compound & space group & method & result \\
\hline
Au1 Ba1 Sc1 Se1 Te2 & Cmcm, orthorhombic & r²SCAN+rVV10 & ΔE_hull 84 meV atom⁻¹; E_coh 4.39 eV/atom; theoretical density 7.03 g/cm³; DFT+SOC formation energy -1.385 eV/atom \\
Au5 Mn1 Zn6 & Immm, orthorhombic & r2SCAN & g(EF) 0.28 per eV per atom \\